Calculated properties

r2SCAN+D3(BJ) predicts that HgB2C8N8 (space group P-3m1) has a V/N of 16.4 Å³/atom. HSE06 hybrid DFT gives Zr$_4$LiCu (space group Cmmm, no. 65) a V/N of 20.0 Å³/atom.